Q: What does r2SCAN meta-GGA give for orthorhombic NbVMo2 in Pmma, #51?
A: The enthalpy of formation is -0.10 eV/atom.

Task: estimate the r²SCAN+rVV10 result for monoclinic C9H6INO in P2_1/c, #14.
Answer: shortest C–H bond length 1.08 Å, shortest O–N bond length 1.29 Å, shortest C–N bond length 1.34 Å, C–C nearest-neighbor distance 1.37 Å and shortest C–I bond length 2.12 Å

Q: What does r2SCAN meta-GGA give for tetragonal YMgPd5As2 in P4/mmm, #123?
A: The unscreened free-carrier plasma energy ħω_p is 3.85 eV, the smallest eigenvalue of the unscreened plasma frequency tensor is 3.36 eV, the energy of the lowest-lying plasmon is 13.18 eV, the −ε′/ε″ (633 nm) is 0.46, the total solar absorptance of an opaque surface is 39 % and the light transmittance τv of a 10 nm layer is 28 %.

Q: What does r²SCAN+rVV10 give for orthorhombic K3InSb2 in Ibam, #72?
A: The number of 3p electrons per potassium atom in filled states is 6.0, the DOS-weighted average of E − E_VBM over occupied K 3p states is -14.61 eV, the number of 5s electrons per indium atom in filled states is 1.1, the DOS-weighted average of E − E_VBM over occupied In 5s states is -5.21 eV, the number of 5p electrons per indium atom in filled states is 1.9 and the number of 5s electrons per antimony atom in filled states is 1.7.